First-principles data

With G₀W₀@r2SCAN, we obtain for ZrSnO4 (No. 65) (start: r²SCAN) a least direct gap by G0W0 from r2SCAN of 4.36 eV and an excess of the least direct gap over the band gap by G0W0 from r2SCAN of 0.00 eV.